Computed values

compound & system & functional & remark & result \\
\hline
a-SiO$_{2}$ with an OH site density of 4.1 sites/nm² & reaction O-H* + Si(nPr)(OMe)3 → O-Si(nPr)(OMe)2* + MeOH (Si(nPr)(OMe)3 = trimethoxy(propyl)silane), at a gas pressure of 10 Pa, in a 1.45 nm² simulation cell & transition-state theory on ωB97M-V//r2SCAN+rVV10 & r2SCAN+rVV10 missed its lab check on sticking probabilities; one patch of a glass that a learned potential made; the slab has a lower form & activation energy of the reaction from the adsorbed state, from the local Arrhenius slope at 250 °C 1.39 eV; common logarithm of the forward reaction rate coefficient (per second, from the adsorbed state) at 250 °C -1.5; log10(k_−1/s⁻¹) for the reverse step at 250 °C -0.2; decadic logarithm of the reaction probability per incident molecule at 250 °C -8.9 \\
amorphous Si$_{3}$N$_{4}$ surface with 4.3 F atoms and 4.3 NH groups per nm² & reaction N-H* + Hf(NMe2)4 → N-Hf(NMe2)3* + HNMe2 (Hf(NMe2)4 = tetrakis(dimethylamido)hafnium), at a gas pressure of 10 Pa, in a 1.16 nm² simulation cell & transition-state theory on rev-vdW-DF2//r2SCAN+rVV10 & this method missed its lab check on sticking probabilities; crowded by its periodic images; its edge-sharing tetrahedra may be unusually reactive; one patch of a glass that a learned potential made; the slab has a lower form; with estimated vibrations & activation energy of the reaction from the adsorbed state, from the local Arrhenius slope at 250 °C 0.45 eV; common logarithm of the forward reaction rate coefficient (per second, from the adsorbed state) at 250 °C 7.6; log10(k_−1/s⁻¹) for the reverse step at 250 °C 3.9; decadic logarithm of the reaction probability per incident molecule at 250 °C -4.4 \\
hydroxylated m-ZrO$_{2}$($\bar{1}$11) with 4.5 bridging OH/nm² & reaction HfI4 → HfI3* + I*, at a gas pressure of 10 Pa, in a 1.33 nm² simulation cell & transition-state theory on ωB97M-V//r2SCAN+rVV10 & r2SCAN+rVV10 missed its lab check on sticking probabilities; includes a rearrangement of the surface & activation energy of the reaction from the adsorbed state, from the local Arrhenius slope at 250 °C 0.52 eV; common logarithm of the forward reaction rate coefficient (per second, from the adsorbed state) at 250 °C 7.4; log10 of the one-way (forward) rate per site in s⁻¹ at 250 °C, with no reverse reaction 3.9 \\
clean Ru(0001) & reaction HfCl4 → HfCl3* + Cl* at a full inhibitor layer of benzenethiol (bound by PhSH → C6H5* + S* + ½ H2; 1.9 per nm²), less one molecule per cell,, at a gas pressure of 10 Pa, in a 1.57 nm² simulation cell & transition-state theory on r2SCAN+rVV10 & not checked against measurements; with estimated vibrations & activation energy of the reaction from the adsorbed state, from the local Arrhenius slope at 250 °C 0.22 eV; log10 of the forward prefactor in s⁻¹ at 250 °C, with the adsorbed state as the initial state 13.1; common logarithm of the forward reaction rate coefficient (per second, from the adsorbed state) at 250 °C 11.0; log10(k_−1/s⁻¹) for the reverse step at 250 °C 9.0; log10 of the one-way (forward) rate per site in s⁻¹ at 250 °C, with no reverse reaction 4.1 \\
a-HfO$_{2}$ with an OH site density of 6.7 sites/nm² & reaction O-H* + HfCp(NMe2)3 → O-Hf(C5H5)(NMe2)2* + HNMe2 (HfCp(NMe2)3 = (cyclopentadienyl)tris(dimethylamido)hafnium) at a full inhibitor layer of bis(dimethylamino)dimethylsilane (bound by SiMe2(NMe2)2 + H* → SiC4H12N* + C2H7N; 1.7 per nm²), at a gas pressure of 10 Pa, in a 1.19 nm² simulation cell & transition-state theory on rev-vdW-DF2//r2SCAN+rVV10 & not checked against measurements; one patch of a glass that a learned potential made; with estimated vibrations & activation energy of the reaction from the adsorbed state, from the local Arrhenius slope at 250 °C 2.05 eV; common logarithm of the forward reaction rate coefficient (per second, from the adsorbed state) at 250 °C -11.7; decadic logarithm of the reaction probability per incident molecule at 250 °C -26.0 \\
bare TiN(100) surface & reaction Mo(NtBu)2(NMe2)2 → Mo(NtBu)2(NMe2)* + NMe2* (Mo(NtBu)2(NMe2)2 = bis(tert-butylimido)bis(dimethylamido)molybdenum) at a full inhibitor layer of 3-hexyne (bound by hexyne → C6H9* + ½ H2; 2.8 per nm²), at a gas pressure of 10 Pa, in a 1.78 nm² simulation cell & transition-state theory on optB88-vdW//r2SCAN+rVV10 & not checked against measurements; an unconfirmed saddle; its electronic state is in doubt; the inhibitors move aside, over an unknown barrier; with estimated vibrations & activation energy of the reaction from the adsorbed state, from the local Arrhenius slope at 250 °C 2.26 eV; common logarithm of the forward reaction rate coefficient (per second, from the adsorbed state) at 250 °C -13.2; log10 of the one-way (forward) rate per site in s⁻¹ at 250 °C, with no reverse reaction -20.5 \\
amorphous MoO$_{3}$ with 4.1 OH/nm² (model of the native oxide on Mo) & reaction O-H* + MoF6 → O-MoF5* + HF, at a gas pressure of 10 Pa, in a 1.46 nm² simulation cell & transition-state theory on HSE06-D3(BJ)//r2SCAN+rVV10 & r2SCAN+rVV10 missed its lab check on sticking probabilities; a higher saddle may lie on the way; an unconfirmed saddle; an upper limit; from a constrained structure, not a true saddle; one patch of a glass that a learned potential made & activation energy of the reaction from the adsorbed state, from the local Arrhenius slope at 250 °C 0.73 eV; common logarithm of the forward reaction rate coefficient (per second, from the adsorbed state) at 250 °C 6.3; decadic logarithm of the reaction probability per incident molecule at 250 °C -11.8 \\
clean Pt(111) & reaction MoCl5 → MoCl4* + Cl* at a full inhibitor layer of acetylacetone (enol) (bound by Hacac → C5H7O2* + ½ H2; 2.4 per nm²), less one molecule per cell,, at a gas pressure of 10 Pa, in a 1.67 nm² simulation cell & transition-state theory on rev-vdW-DF2//r2SCAN+rVV10 & not checked against measurements; its electronic state is in doubt; with estimated vibrations & activation energy of the reaction from the adsorbed state, from the local Arrhenius slope at 400 °C 0.36 eV; common logarithm of the forward reaction rate coefficient (per second, from the adsorbed state) at 400 °C 10.5; log10 of the one-way (forward) rate per site in s⁻¹ at 400 °C, with no reverse reaction 4.1 \\
clean W(110) & reaction Mo(MeCp)(CO)2(NO) → O* + C8H7MoNO2* (Mo(MeCp)(CO)2(NO) = dicarbonyl(methylcyclopentadienyl)(nitrosyl)molybdenum) at a full inhibitor layer of butanethiol (bound by BuSH → C4H9* + S* + ½ H2; 2.7 per nm²), at a gas pressure of 10 Pa, in a 1.48 nm² simulation cell & transition-state theory on optB88-vdW//r2SCAN+rVV10 & not checked against measurements; from a constrained structure, not a true saddle; its electronic state is in doubt; the inhibitors move aside, over an unknown barrier; the top may be a constrained point on the way into the layer; with estimated vibrations & activation energy of the reaction from the adsorbed state, from the local Arrhenius slope at 250 °C 0.83 eV; common logarithm of the forward reaction rate coefficient (per second, from the adsorbed state) at 250 °C 4.1; log10(k_−1/s⁻¹) for the reverse step at 250 °C -28.9; decadic logarithm of the reaction probability per incident molecule at 250 °C -5.8 \\
clean Mo(110) & reaction [CH3O3S]* + Mo(CO)6 → [CH3O3S]Mo(CO)5* + CO at a full inhibitor layer of methanesulfonic acid (bound by MeSO3H → CH3SO3* + ½ H2; 5.9 per nm²), at a gas pressure of 10 Pa, in a 1.54 nm² simulation cell & transition-state theory on r2SCAN+rVV10 & not checked against measurements; with estimated vibrations & activation energy of the reaction from the adsorbed state, from the local Arrhenius slope at 250 °C 1.26 eV; log10 of the forward prefactor in s⁻¹ at 250 °C, with the adsorbed state as the initial state 9.0; common logarithm of the forward reaction rate coefficient (per second, from the adsorbed state) at 250 °C -3.2; log10(k_−1/s⁻¹) for the reverse step at 250 °C 5.2; decadic logarithm of the reaction probability per incident molecule at 250 °C -16.0 \\
amorphous WO$_{3}$ with 4.1 × 10¹⁴ OH/cm² (model of W native oxide) & reaction O-H* + MoOCl4 → O-MoOCl3* + HCl, at a gas pressure of 10 Pa, in a 1.46 nm² simulation cell & transition-state theory on ωB97M-V//r2SCAN+rVV10 & r2SCAN+rVV10 missed its lab check on sticking probabilities; a lower path may exist; one patch of a glass that a learned potential made; the saddle may be that of another motion & activation energy of the reaction from the adsorbed state, from the local Arrhenius slope at 250 °C 0.89 eV; common logarithm of the forward reaction rate coefficient (per second, from the adsorbed state) at 250 °C 4.6; log10(k_−1/s⁻¹) for the reverse step at 250 °C 7.4; decadic logarithm of the reaction probability per incident molecule at 250 °C -3.6 \\
(2×1)-reconstructed Si$_{0.5}$Ge$_{0.5}$(100) with each dimer atom capped by one H & reaction Ge-H* + Ru(tmm)(CO)3 → Ge-Ru(CO)3(tmm·H)* (Ru(tmm)(CO)3 = tricarbonyl(trimethylenemethane)ruthenium), at a gas pressure of 10 Pa, in a 1.22 nm² simulation cell & transition-state theory on HSE06-D3(BJ)//r2SCAN+rVV10 & r2SCAN+rVV10 missed its lab check on sticking probabilities; from a constrained structure, not a true saddle; one random arrangement of the alloy; with estimated vibrations & activation energy of the reaction from the adsorbed state, from the local Arrhenius slope at 250 °C 1.47 eV; common logarithm of the forward reaction rate coefficient (per second, from the adsorbed state) at 250 °C -1.9; log10(k_−1/s⁻¹) for the reverse step at 250 °C -7.5; decadic logarithm of the reaction probability per incident molecule at 250 °C -14.5 \\
a-Al$_{2}$O$_{3}$ with an OH site density of 7.2 sites/nm² & reaction C6H6N* + H2O → aniline + OH* at a full inhibitor layer of aniline (bound by aniline + OH* → C6H6N* + H2O; 4.5 per nm²), at a gas pressure of 10 Pa, in a 1.11 nm² simulation cell & transition-state theory on HSE06-D3(BJ)//r2SCAN+rVV10 & r2SCAN+rVV10 missed its lab check on layers' densities and losses; a higher saddle may lie on the way; one patch of a glass that a learned potential made; the slab has a lower form & activation energy of the reaction from the adsorbed state, from the local Arrhenius slope at 250 °C 1.25 eV; common logarithm of the forward reaction rate coefficient (per second, from the adsorbed state) at 250 °C 1.1; log10(k_−1/s⁻¹) for the reverse step at 250 °C 4.1; decadic logarithm of the reaction probability per incident molecule at 250 °C -8.5 \\
clean Cu(111) & reaction [C4H10O3P]* + HfCl4 → Cl* + [C4H10O3P]HfCl3* at a full inhibitor layer of butylphosphonic acid (bound by BuPO3H2 → PC4H10O3* + ½ H2; 5.4 per nm²), at a gas pressure of 10 Pa, in a 1.48 nm² simulation cell & transition-state theory on optB88-vdW//r2SCAN+rVV10 & not checked against measurements; a higher saddle may lie on the way; an inhibitor lifts off the surface, over an unknown barrier; from a constrained structure, not a true saddle; includes a rearrangement of the surface; the top may be a constrained point on the way into the layer; with estimated vibrations & activation energy of the reaction from the adsorbed state, from the local Arrhenius slope at 250 °C 0.97 eV; common logarithm of the forward reaction rate coefficient (per second, from the adsorbed state) at 250 °C 3.4; log10(k_−1/s⁻¹) for the reverse step at 250 °C 7.2; log10 of the one-way (forward) rate per site in s⁻¹ at 250 °C, with no reverse reaction -5.9 \\
amorphous TiO2 with 4.1 OH per nm² & reaction O-H* + TiCl4 → O-TiCl3* + HCl at a full inhibitor layer of acetic acid (bound by AcOH + OH* → C2H3O2* + H2O; 4.1 per nm²), less one molecule per cell,, 1.46 nm² cell, gas at 10 Pa & transition-state theory on r2SCAN+rVV10 & not checked against measurements; one patch of a glass that a learned potential made; with estimated vibrations & activation energy of the reaction from the adsorbed state, from the local Arrhenius slope at 250 °C 0.37 eV; log10 of the forward prefactor in s⁻¹ at 250 °C, with the adsorbed state as the initial state 13.1; common logarithm of the forward reaction rate coefficient (per second, from the adsorbed state) at 250 °C 9.5; log10(k_−1/s⁻¹) for the reverse step at 250 °C 9.3; E$_{a}$,des of the gaseous product at 250 °C (Arrhenius) 0.23 eV; log10 of the attempt frequency for desorption of the volatile product in s⁻¹ at 250 °C 15.2 \\
disordered RuO$_{2}$ on Ru(0001) with an OH density of 3.8 nm⁻² (ruthenium native-oxide model) & reaction O-H* + SiMe2(NMe2)2 → O-SiMe2(NMe2)* + HNMe2 (SiMe2(NMe2)2 = bis(dimethylamino)dimethylsilane), at a gas pressure of 10 Pa, in a 1.57 nm² simulation cell & transition-state theory on optB88-vdW//r2SCAN+rVV10 & r2SCAN+rVV10 missed its lab check on sticking probabilities; a higher saddle may lie on the way; includes a change of the surface's moments; includes a rearrangement of the surface; its electronic state is in doubt; one patch of a glass that a learned potential made; with estimated vibrations & activation energy of the reaction from the adsorbed state, from the local Arrhenius slope at 250 °C 0.54 eV; common logarithm of the forward reaction rate coefficient (per second, from the adsorbed state) at 250 °C 9.1 \\